DFT results

* MgSO4 (space group I-4), -0.5% uniaxial strain along [001]: DFT (PBEsol) lowest optical phonon at the zone centre (negative if imaginary) 81.40 cm⁻¹
* CuCrO$_2$ (cuprous chromite) (space group Cmcm), P = 3 GPa: DFT-LDA net magnetic moment 0.00 μB per atom
* AlIn$_4$N$_2$As$_3$ (space group R3m): PET-OMAD-S (machine-learned potential) volume 21.5 Å³ per atom
* Fe$_2$WZr (space group P4/mmm): rSCAN density of states within about 0.2 eV of the Fermi level 0.798 states/eV per atom, mean Fermi velocity 3.039 10⁵ m/s, spin polarisation near the Fermi level 25.36 %, largest spin moment on one atom 1.769 μB
* CrWTa$_4$ (space group P4/mmm): hybrid DFT (HSE06) density of states within about 0.2 eV of the Fermi level 0.838 states/eV per atom
* TaScSr$_2$O$_6$ (space group P4/mmm): hybrid DFT (HSE06) volume 13.3 Å³ per atom
* delta-Sb$_2$Te, [1-100] axis strained uniaxially by +1.6%: DFT-LDA density of states within about 0.2 eV of the Fermi level 0.091 states/eV per atom, energy relative to the unstrained cell 1.257 meV/atom, uniaxial stress, positive in tension 0.822 GPa
* C40 VSi2 (space group P6222), +2.4% uniaxial strain along [11-20], other dimensions held: DFT (PBEsol) (remark: without LO-TO splitting) highest zone-center phonon frequency 421 cm⁻¹
* PtNb$_3$Ta (space group Cmmm): DFT (r2SCAN) volume 17.4 Å³ per atom
* Sc2SnSe2S2 (space group Cm): SOGGA volume 23.8 Å³ per atom
* Ni5PtCo2 (space group I4/mmm): EAM (force field) bulk modulus 195 GPa
* AgInS2 (space group P3m1): DFT (r2SCAN) density 5.498 g/cm³, mean distance to the nearest neighbour 2.530 Å, lattice constant a 3.808 Å, lattice constant c 6.896 Å, mean distance from the In site to its 6 nearest neighbours 2.645 Å [measured: AgInS2 (chalcopyrite, I-42d): density = 5 g/cm³ (low-temperature form)]
* CoLaH$_6$ (space group R-3m), ε$_{biax}$ = -1.5% in the (0001) plane: DFT-LDA static dielectric constant 27.0
* ZrY$_2$C$_2$N (space group C2/m): PET-OMat-S (machine-learned potential) shear modulus (Hill average) 96.72 GPa, Young's modulus (Hill average) 240.8 GPa, highest zone-centre vibration of the computed cell 561.7 cm⁻¹, energy of mixing from Y2ZrN3 and Y2ZrC3 in the P-3m1 structure 0.759 meV/atom, Poisson's ratio (Hill average) 0.245, longitudinal speed of sound in a polycrystal 7.032 km/s
* RhFe$_2$ (space group Fd-3m): DFT-LDA net magnetic moment 1.34 μB per atom
* Mo$_2$Nb$_2$CN$_2$ (space group Imm2): SevenNet-0 (machine-learned potential) formation energy -0.57 eV per atom
* BAs (boron arsenide) (space group P6$_3$/mmc): DFT-LDA density of states within about 0.2 eV of the Fermi level 0.310 states/eV per atom, mean Fermi velocity 11.44 10⁵ m/s, energy relative to the zinc blende structure 977.4 meV/atom
* Rh$_3$P$_3$I$_5$Cl (space group P31m): PET-MAD-S 1.6+D3(BJ) (machine-learned potential) (remark: without LO-TO splitting) highest zone-center phonon frequency 434 cm⁻¹
* ZnCu$_2$Zr (space group Fm-3m): hybrid DFT (HSE06) lowest optical phonon at the zone centre (negative if imaginary) 137.2 cm⁻¹
* β-Sn (space group I41/amd), -3.6% uniaxial strain along [100], other dimensions held: DFT (PBEsol) density of states within about 0.2 eV of the Fermi level 0.442 states/eV per atom, mean Fermi velocity 13.10 10⁵ m/s, Drude plasma energy (mean over directions) 9.309 eV, resistivity times mean free path, ρλ (mean over directions) 8.197 10⁻¹⁶ Ω m², uniaxial stress, positive in tension -2.569 GPa
* stannite ZnCu$_2$GeTe$_4$, [110] axis strained uniaxially by -3%: HISS theoretical band gap 0.57 eV
* GaTiSi (space group Cmcm), [010] axis strained uniaxially by +1.6%: DFT (r2SCAN) lowest optical phonon at the zone centre (negative if imaginary) 104.4 cm⁻¹
* Ga$_2$Au$_2$CaSr (space group P-3m1): DFT (r2SCAN) lattice constant a 4.563 Å, lattice constant c 7.714 Å, density 7.890 g/cm³, mean distance to the nearest neighbour 2.846 Å
* InGaAsP (space group P-4m2), +1.5% uniaxial strain along [001], other dimensions held: hybrid DFT (HSE06) (remark: without LO-TO splitting) highest zone-center phonon frequency 348 cm⁻¹